{"formula": "Na4InBr5", "sg": "I4/m", "case": "(110) surface, 13.5 Å film", "xc": "hybrid DFT (HSE06)", "electron affinity [eV]": 1.48}
{"formula": "Li2MgTiO4 (lithium magnesium titanium oxide)", "sg": "I-4m2", "case": "(100)-oriented surface, 8.1 Å thick layer", "xc": "r2SCAN+D3(BJ)-ATM", "electron affinity [eV]": 2.49}
{"formula": "Ba4AsBr5(100) surface", "sg": "Immm", "case": "4.9 Å thick layer", "xc": "hybrid DFT (HSE06)", "electron affinity [eV]": 1.78}
{"formula": "WMoS3Se", "sg": "Pmn21", "case": "sheet, 1 layer", "xc": "rVV10", "remark": "doubtful", "electron affinity [eV]": 4.37}
{"formula": "Ca2AsH(100) surface", "sg": "P4/nmm", "case": "4.4 Å thick layer", "xc": "hybrid DFT (HSE06)", "electron affinity [eV]": 1.35}
{"formula": "KBH4(100) surface", "sg": "P42/nmc", "case": "4.6 Å thick layer", "xc": "PBEsol+D3(BJ)", "electron affinity [eV]": 0.53}
{"formula": "vacancy-ordered double perovskite Rb2HfCl6(111) surface", "sg": "Fm-3m", "case": "5.8 Å thick layer", "xc": "DFT (PBEsol)", "electron affinity [eV]": 2.72}
{"formula": "ScAlO3", "sg": "P21/m", "case": "(010) surface, 6.5 Å film", "xc": "HSE12s", "electron affinity [eV]": 1.49}